{"formula": "monoclinic HfO₂(1̄11) fluorinated to 18.3 F atoms/nm²", "case": "surface Hf atom (bonded to 5 F and O, and to N of the adsorbate; 0.7 Å below the adsorbate-free surface's top heavy atom) beside intact adsorbed ZrCp(NMe2)3, adsorption density 0.76 nm⁻²", "xc": "r2SCAN ΔSCF on r2SCAN+rVV10 geometries", "remark": "its lab check passed, but had no case like this; the surface is metastable, as it has a lower form; partly dissociated, with a bond stretched by over 18%; a bond of the surface opens; less sure, as electrons probably drifted into a level that the hole pulls down; less sure for a transition metal in a compound", "Hf 4f7/2 binding energy shift relative to the substrate peak [eV]": 1.49, "relaxation contribution to the Hf 4f7/2 chemical shift with respect to the substrate peak [eV]": 0.21}